Simulation summary

| crystal | space group | theory | remark | result |
|---|---|---|---|---|
| NaLi3Sr2Te4 | Cm | HSE06+BSE | - | lowest direct exciton binding energy 0.445 eV; index of refraction at 589 nm (excitons included) 2.601 |
| ordered AlP0.5Sb0.5 | P-4m2 | HSE06 | - | calculated smallest direct gap 1.240 eV |
| Ti3FeIrGa3 | P-6 | SevenNet-l3i5 (machine-learned potential) | - | incompressibility 121 GPa |
| AuPt | P-6m2 | LDA | - | density of states N(E) averaged over approximately EF ± 0.2 eV 1.310 states/eV per atom; mean magnitude of the group velocity on the Fermi surface 3.027 10⁵ m/s |
| BaSrPtGa | R3m | r²SCAN | - | ΔHf -0.72 eV/atom |
| CBiO3 | R-3m | LDA | - | V/N 12.8 Å³ per atom |
| LiBiTe2 | R-3m | PET-OMAD-S (machine-learned potential) | without LO-TO splitting | maximum zone-center phonon frequency (no LO-TO splitting) 212 cm^-1 |
| ZrNbSi2Sb2 | P4mm | r²SCAN+SOC | - | V/N 19.3 Å³ per atom |
| Ti2WSi6 | C222 | PET-OMAD-S (machine-learned potential) | - | V/N 13.6 Å³ per atom |
| ordered MgCuAs0.25P0.75 | I4mm | LDA | doubtful: it includes the strain energy of another functional's geometry | ΔHf -0.41 eV/atom |
| CuIn2AsTe2 | I-4m2 | PBEsol | - | V/N 29.0 Å³ per atom |
| ZnGa2Se4 | P-42m | r²SCAN | - | ΔHf -0.76 eV/atom |